Ru single atom on a free-standing 1H-MoTe2 monolayer with a single O-for-Te substitution in the top Te layer by RPBE on r²SCAN+rVV10 geometries (remark: the same calculation in r2SCAN+rVV10 missed its lab check) → relative energy of the deepest site (zero: adatom on pristine sheet) -1.34 eV